DFT results

* CoP3 in Im-3, Si on P's site: HSE06 transition level above valence band (0/-1) 0.00 eV, transition level below conduction band (0/-1) 0.19 eV
* BiTeI in P21/m, interstitial Bi, in equilibrium with the phases into which the crystal would decompose: r2SCAN+rVV10 with HSE06 band edges (remark: further charges may be stable; From another starting structure this defect rearranged the whole cell, so a lower form exists, its energies are upper limits, and its levels may be wrong) formation energy with Fermi level at valence band top (charge +3) -1.39 eV
* Cu0.733Pd0.267RhO2 in R-3m, random alloy: r2SCAN mean nearest neighbour distances (Cu–O) 1.85 Å, mean nearest neighbour distances (Pd–O) 1.97 Å
* Mg2Cd3Se5 in I-4m2, (100) surface, ending in Mg2Cd3Se5 over Mg2Cd3Se5: r2SCAN+rVV10 tensile surface stress averaged over directions 0.2 N/m
* tetragonal Mg4CdS5 in I-4m2, Cr substitutional on Mg, site 4e at 0 0 0.4, in the growth that favours it most: r2SCAN with HSE06 band edges formation energy with Fermi level in mid gap 0.95 eV
* monoclinic ZrO2, Ti substitutional on Zr paired with a F interstitial: HSE06 (remark: the host may rearrange around Ti_Zr–F_i(0); Ti_Zr–F_i can rearrange into a lower defect; the host may rearrange around F_i(0); F_i can rearrange into a lower defect) binding energy (positive if they attract) (Ti_Zr(0) + F_i(0) → Ti_Zr–F_i(0)) 0.22 eV
* rutile TiO2 in P42/mnm, self-trapped hole (STH): r2SCAN (remark: no self-trapped carrier was found) trapping energy 0.00 eV
* CuAu-I-type Ga2SbAs, As self-interstitial, in the growth that favours it most: r2SCAN+rVV10 with HSE06 band edges formation energy with Fermi level at valence band top (charge +1) 2.95 eV, formation energy with Fermi level at valence band top (charge 0) 2.92 eV, formation energy with Fermi level at valence band top (charge -1) 3.25 eV
* tetragonal K2Na4Be2O5 in P42/mnm, Na self-interstitial: r2SCAN with HSE06 band edges transition level above valence band (+1/0) 4.00 eV, transition level below conduction band (+1/0) 0.14 eV
* monoclinic Bi(HSeO3)(SeO3) in Cc, missing O atom, site 4a at 0.22 0.33 0.62: HSE06 transition level above valence band (+2/+1) 1.57 eV, transition level below conduction band (+2/+1) 3.31 eV, transition level above valence band (+1/0) 2.03 eV, transition level below conduction band (+1/0) 2.85 eV
* HfSiO4 in I41/amd, interstitial C, in the growth that favours it most: r2SCAN with HSE06 band edges (remark: further charges may be stable) formation energy with Fermi level in mid gap 6.99 eV
* orthorhombic MgPtAl in Pnma, (001) facet, top layer Mg, then Pt: r2SCAN tensile surface stress averaged over directions 0.0 N/m